We ran r2SCAN+rVV10 on the band of the antisymmetric Hf-O stretch of O bonded to three Hf (mixed with the skeletal bend at Hf bonded to Cl and four O; Hf-O stretch of O bonded to two Hf; the 2nd highest in wavenumber of 3 such; one mode per cell) at the reacting site after the step O-H* + (O)2HfCl2* → (O)3HfCl* + HCl (earlier: HfCl4 binds at O-H and loses Cl as HCl, then the grafted group loses Cl as HCl to another O-H; one surface proton had also moved) on hydroxylated monoclinic HfO2(001), with 7.6 bridging OH per nm² (1.1 nm² cell) (remark: the product may have lower forms; less sure, as it couples to atoms that were held) and found that its participation of the named motion in the band is 40 %.
When the band of the torsion of OH bonded to Ru (mixed with the torsion of OH bonded to Si; one mode per cell) at the reacting site after the step O-Ru(C5H5)* + H2O → O-Ru(OH)* + CpH (earlier: RuCp2 binds at O-H and loses Cp as CpH) on α-cristobalite SiO2(101) with 4.9 single silanols per nm² (1.6 nm² cell) is calculated with r2SCAN+rVV10 (remark: the product may have lower forms; less sure, as it couples to atoms that were held), the participation of the named motion in the band is 60 %.
When the band of the scissor of CH2 bonded to two C (mixed with the antisymmetric deformation of CH3 bonded to C; one mode per cell) at the reacting site after the step O-H* + Si(nPr)Cl3 → O-Si(nPr)Cl2* + HCl on hydroxylated α-Al2O3(0001) slab bearing 15.3 bridging OH per square nanometer of surface (simulation cell of 1.4 nm²) is calculated with r2SCAN+rVV10 (remark: the product may have lower forms), the participation of the named motion in the band is 50 %.
We ran r2SCAN+rVV10 on the band of the bend of CH bonded to two C, Ir and Pt (the 3rd highest in wavenumber of 4 such; one mode per cell) at the reacting site after the step Pt(MeCp)Me3 → C9H15Pt* + H* (Pt(MeCp)Me3 dissociates at a C-H bond of the ring's methyl) on O/Ir(111) at θ = 1/4 ML, fcc hollow sites, (2×2) (simulation cell of 1.0 nm²) (remark: the product may have lower forms) and found that its participation of the named motion in the band is 37 %.